First-principles data

formula	case	functional	remark	result
amorphous HfO2 with 6.7 F/nm²	ligand transfer F* + Sn(acac)2 → acac* + SnF(acac), which hands acac to a top Hf atom (originally bonded to 5 F and 1 O), lateral cell area of 1.19 nm²	r2SCAN+rVV10	one patch of a glass that a learned potential made; the surface is metastable, as it has a lower form	ΔZPE of adsorption before reaction 0 eV; ZPE(separated products) − ZPE(separated reactants) 0.00 eV
(101) surface of α-cristobalite SiO2 with 4.9 Q³ silanols per nm²	reaction O-InMe2* + H → O-InMe* + CH4 (ligand's removal by a hydrogen atom; following O-H* + InMe3 → O-InMe2* + CH4; the grafted In is bonded to one O and one OH of the surface), periodic cell with a 1.63 nm² cross section	HSE06-D3(BJ)//r2SCAN+rVV10	not checked against measurements; a lower path may exist; an electron probably moves, or a bond changes, on adsorption; the surface has already gained unpaired spins	E_act (adsorbed reactants → TS) 0.15 eV